compound & space group & case & theory & result \\
\hline
TaBiBa$_{2}$O$_{6}$ & C2/m & ε_[010] = -1.5%, uniaxial & PET-OMat-S+D3(BJ) (machine-learned potential) & energy relative to the unstrained cell 1.642 meV/atom; uniaxial stress, positive in tension -2.212 GPa \\
Sb$_{4}$Te$_{3}$ & R-3m & biaxially strained by -1.5% in the (0001) plane & optPBE-vdW & energy relative to the unstrained cell 3.151 meV/atom; mean in-plane stress, positive in tension -0.991 GPa \\